Formula, Space group, System, Theory, Remark, Result
HfSiO4, I41/amd, B on O's site, DD-RSH-CAM, -, "r_min(B–O), charge state q = +1 1.59 angstrom; B off-site displacement, q = +1 1.28 angstrom; r_min(B–Si), charge state q = -1 1.84 angstrom; B off-site displacement, q = -1 0.17 angstrom; r_min(B–Si), charge state q = -2 1.81 angstrom; B off-site displacement, q = -2 0.35 angstrom"
anatase TiO₂, "I4₁/amd, no. 141", boron substituting for titanium (B_Ti), DD-RSH-CAM, this charge state isn't settled, "r_min(B–O), charge state q = +3 1.41 angstrom; B off-site displacement, q = +3 0.99 angstrom; r_min(B–O), charge state q = +2 1.37 angstrom; B off-site displacement, q = +2 1.13 angstrom; r_min(B–O), charge state q = -1 1.37 angstrom; B off-site displacement, q = -1 1.15 angstrom"